First-principles data

single W adatom on θ-TaN(0001) carrying a complete NH layer on the next N sites by rev-vdW-DF2 (remark: the same calculation in r2SCAN+rVV10 missed its lab check on metal adatoms; the adatom is metastable, as it's lower once it enters or rearranges the surface; it has partly or wholly broken a bond of the surface; an idealized termination) -> adsorption energy from the free atom (negative if bound) -6.673 eV
individual titanium atom adsorbed on the (111) surface of rhodium under an equibiaxial compressive strain of 1.5% by r2SCAN+rVV10 (remark: this method missed its lab check on metal adatoms; the slab's magnetism may be an artefact) -> adsorption energy from the free atom (negative if bound) -6.126 eV
individual Ni adatom on Cu(110) at +1.5% (tensile) in-plane biaxial strain by GGA-PBEsol (remark: the same calculation in r2SCAN+rVV10 missed its lab check on metal adatoms; the adatom is metastable, as it's lower once it enters or rearranges the surface) -> adsorption energy from the free atom (negative if bound) -4.462 eV
a single Zn adatom on Al(110) by GGA-PBEsol (remark: the same calculation in r2SCAN+rVV10 missed its lab check on metal adatoms) -> adsorption energy from the free atom (negative if bound) -1.575 eV
individual Mg adatom on the (2×1) reconstruction of Ge(100) with all dimer atoms singly H-terminated by HSE06+D3(BJ)//r2SCAN+rVV10 (remark: the same calculation in r2SCAN+rVV10 missed its lab check on metal adatoms; D3's coefficients switch near this geometry) -> adsorption energy from the free atom (negative if bound) -0.537 eV
Ti monomer on Hf(0001) by r2SCAN+rVV10 (remark: this method missed its lab check on metal adatoms; the slab's magnetism may be an artefact) -> adsorption energy from the free atom (negative if bound) -4.038 eV
individual Cu adatom on Ag(111) at +3% (tensile) in-plane biaxial strain by r2SCAN+rVV10 (remark: this method missed its lab check on metal adatoms) -> adsorption energy from the free atom (negative if bound) -2.775 eV
one tin atom adsorbed on the bare (0001) face of β-phase Si3N4 by r2SCAN+rVV10 (remark: this method missed its lab check on metal adatoms; the surface is metastable, as it has a lower form) -> adsorption energy from the free atom (negative if bound) -4.007 eV
Zn monomer on Mo(211) by RPBE (remark: the same calculation in r2SCAN+rVV10 missed its lab check on metal adatoms) -> adsorption energy from the free atom (negative if bound) -1.464 eV
isolated Rh adatom on a 1T-PtSe2 monolayer by rev-vdW-DF2 (remark: the same calculation in r2SCAN+rVV10 missed its lab check on metal adatoms) -> adsorption energy from the free atom (negative if bound) -3.445 eV
Au monomer on W(211) by r2SCAN+rVV10 (remark: this method missed its lab check on metal adatoms; the program warned about an electronic state; the slab's magnetism may be an artefact) -> adsorption energy from the free atom (negative if bound) -4.538 eV
isolated Sb adatom on NH-terminated TiN(111) (1 ML NH on the sites of the next N layer) by rev-vdW-DF2 (remark: not checked against measurements; it has partly or wholly broken a bond of the surface; an idealized termination) -> adsorption energy from the free atom (negative if bound) -1.546 eV
one adsorbed V atom on an Ru(10-10) substrate by RPBE (remark: the same calculation in r2SCAN+rVV10 missed its lab check on metal adatoms; the program warned about an electronic state; the slab's magnetism may be an artefact) -> adsorption energy from the free atom (negative if bound) -4.926 eV
individual Rh adatom on the (2×1) reconstruction of Si(100) with all dimer atoms singly H-terminated by HSE06+D3(BJ)//r2SCAN+rVV10 (remark: the same calculation in r2SCAN+rVV10 missed its lab check on metal adatoms; the adatom is metastable, as it's lower once it enters or rearranges the surface; it lies within the top layers, so is no ordinary adatom) -> adsorption energy from the free atom (negative if bound) -4.258 eV
Pt adatom on monolayer WS2, biaxial tensile strain ε = 3%, single-adatom limit by GGA-PBEsol (remark: the same calculation in r2SCAN+rVV10 missed its lab check on metal adatoms) -> adsorption energy from the free atom (negative if bound) -3.541 eV
a single W adatom on two layers of pseudomorphic Pt on Ir(111) by GGA-PBEsol (remark: the same calculation in r2SCAN+rVV10 missed its lab check on metal adatoms; the added element's arrangement is assumed) -> adsorption energy from the free atom (negative if bound) -6.151 eV
a single Cu adatom on monolayer h-BN under 1.5% of biaxial tension by r2SCAN+rVV10 (remark: this method missed its lab check on metal adatoms) -> adsorption energy from the free atom (negative if bound) -0.605 eV